Simulation summary

Formula  Symmetry  Method  Calculated E_gap [eV]  experiment
Sc2(CN2)3  P6322  DD-r2SCANH  5.40  -
romarchite (tin(II) oxide)  -  HSE06 hybrid DFT  0.74  band gap 0.7 eV